Calculated properties

O vacancy near the interface of nitrided SiO2 on 4H-SiC(11-20), z = 3.4 Å into a-SiO2 (z = 0 at interface 1), bonding neighbors: 2 Si; HSE06 (remark: one site in one model; one charge is only metastable; this method missed its lab check); +1/0 trap level above the valence band edge of amorphous SiO2: 1.64 eV; trap depth below the conduction band of amorphous SiO2, +1/0 transition: 5.83 eV